Computed values

Within DFT-PBEsol, Y₄BiAs₂Se (P2/m, monoclinic) is found to have a mean density of states in a window of roughly ±0.4 eV centred on EF of 0.272 states/eV per atom.
Within DFT (LDA), a thin film exposing the (001) face of Nb₂Cu (~9 Å thick, outermost Nb replaced by Cr) is found to have a work function Φ of 4.13 eV.
Substitutional arsenic on the tellurium site (site 2 of 3) in ordered Mg₀.₅Cd₀.₅Se₀.₂₅Te₀.₇₅ (C2, monoclinic) (substituted fraction x = 1/12) was studied in DFT-HSE06, where its computed widest band gap in the vicinity of the Fermi level equals 1.089 eV, its computed energy gap between occupied and unoccupied states equals 0.648 eV, its M_tot per cell equals 1 Bohr magnetons and its maximum site-projected spin moment equals 0.298 Bohr magnetons.
Mg2SeI2 (R-3m) was studied in HSE12, where its computed smallest direct gap equals 4.193 eV and its hole eff. mass (directional harmonic avg.) equals 0.603 mₑ.
Within r2SCAN+SOC, Ag substituting for Si in Pt2Si (I4/mmm) (1 in 8) is found to have a mean density of states in a window of roughly ±0.4 eV centred on EF of 0.258 states/eV per atom.
Within HISS, Zr4CoIrPt2Cu4Al4 (I-42m) (remark: doubtful: it includes the strain energy of another functional's geometry) is found to have a mixing energy relative to Zr₂IrPtCu₂Al₂ and Zr₂CoPtCu₂Al₂ in the P4̄m2 structure of -3.175 meV atom⁻¹.
Within r2SCAN+D3(BJ)-ATM, the (112̄0) surface plane of ordered Cd₀.₆Hg₀.₄Se₀.₂Te₀.₈ (R3m, rhombohedral) (6.8 Å thick film) is found to have an ionization potential of 5.35 eV.
The (1 1 0) surface plane of Hf₂Ti₃CN₄ (I4mm, tetragonal) (6.5 Å thick film) was studied in HSEsol, where its computed bandgap equals 0.00 eV.
Within LDA (VWN), NaBaSrO₆I (F4̄3m, cubic) is found to have a hole eff. mass (directional harmonic avg.) of 1.120 mₑ.
Substitutional chromium on the tin site in A15 V₃Sn (Pm3̄n, cubic) (substituted fraction x = 1/8) was studied in DFT-PBEsol, where its substitutional energy equals 0.30 eV.
A neutral cobalt antisite on the aluminum site (site 2 of 3) in CoNi₂Al₃ (P4/mmm, tetragonal) (48-atom supercell) was studied in optPBE-vdW, where its mean density of states in a window of roughly ±0.4 eV centred on EF equals 0.553 states/eV per atom, its spin polarization near the Fermi level equals -5.98 %, its M_tot per cell equals 4.635 Bohr magnetons and its maximum site-projected spin moment equals 1.356 Bohr magnetons.
A neutral arsenic interstitial in TlMnAsI₆ (P312, trigonal) (relative to the pure elements, supercell of 27 atoms) was studied in GAM (remark: doubtful: it includes the strain energy of another functional's geometry), where its ΔEf equals 1.22 eV.
The (1 1 0) surface plane of Au₅Ag₄Zn (P4/mmm, tetragonal) (8.1 Å thick film) was studied in DFT-r2SCAN, where its mean nearest-neighbour distance equals 2.791 Å, its film thickness measured between the outermost atomic centers equals 6.736 Å and its shortest nearest-neighbor distance equals 2.619 Å.
Within DFT-r2SCAN, the (0 1 0) surface plane of CsSnSb (C2/m, monoclinic) (8.9 Å thick film) is found to have an ionization potential of 3.62 eV.
A neutral Ru vacancy in Ta2W2Ru (I4/mmm) (25-atom cell, from the pure elements) was studied in MS2 (remark: doubtful: it includes the strain energy of another functional's geometry), where its ΔEf equals 2.57 eV.
Within r2SCAN+D3(BJ)-ATM, substitutional sulfur on the nitrogen site (next to 4 Sc) in ordered Sc₀.₅Al₀.₅N (R3m, rhombohedral) (substituted fraction x = 1/16) is found to have a substitutional energy of 1.58 eV.
A thin film exposing the (101) face of Pt₄AgCu₅ (t_film ≈ 8 Å, surface ∥ parent {501}_tet, Ni replacing the outermost Cu) was studied in DFT-PBEsol, where its mean nearest-neighbour distance equals 2.513 Å, its height difference Δz between the highest and lowest atoms equals 7.601 Å and its distance from a substituted site to the nearest host atom in the film equals 2.369 Å.
Within DFT-r2SCAN, a neutral cobalt interstitial in CoTeBr (C2/m, monoclinic) (36-atom supercell) is found to have a M_tot per cell of 5 Bohr magnetons and a maximum site-projected spin moment of 2.038 Bohr magnetons.
Within DFT-PBEsol, WFePt₂ (P4/mmm, tetragonal) is found to have an incompressibility of 267 GPa.
A neutral Sc-on-Zn antisite in ScHfZn2 (P4/mmm) (32-atom cell) was studied in DFT-HSE06, where its mean density of states in a window of roughly ±0.4 eV centred on EF equals 0.578 states/eV per atom.
Within DFT-PBEsol, the (010) surface of ScZr5N6 (C2/m) (9.6 Å film) is found to have a work function Φ of 2.70 eV.
LaScP (I4/mmm, tetragonal) was studied in DFT-HSE06 (remark: doubtful: it includes the strain energy of another functional's geometry), where its formation energy from the elements equals -1.17 eV/atom.
Within PET-OMat-S (machine-learned potential), a neutral gallium antisite on the silver site in LaAu₄AgGa₂ (R3̄m, rhombohedral) (relative to the pure elements, supercell of 32 atoms) is found to have a ΔEf of -0.52 eV.
La₅NO₂Se₂S₂ (C2/m, monoclinic) was studied in BEEF-vdW (remark: doubtful: it includes the strain energy of another functional's geometry), where its mixing energy relative to La₅NO₂S₄ and La₅NO₂Se₄ in the C2/m structure equals -2.304 meV atom⁻¹.